At the PBEsol level, tetragonal La2Si3Zn5 (space group P4mm) shows a net moment of 0.00 μB/atom.
According to PBEsol, orthorhombic B6HfMg2 (space group Cmmm) has an energy of formation of -0.43 eV/atom.
At the HSE06 level, monoclinic BrNbTe3 (space group C2/c) shows a calculated band gap of 1.12 eV.
At the PBEsol, with HSE06's band energies level, In2Al3Sb5 (space group C2) (carriers: electrons) shows a size of the Seebeck coefficient with 10¹⁸ electrons per cm³, by that model of 360 μV/K and an acoustic phonons' share of the electrons' resistance, to the nearest 5% of 15 %.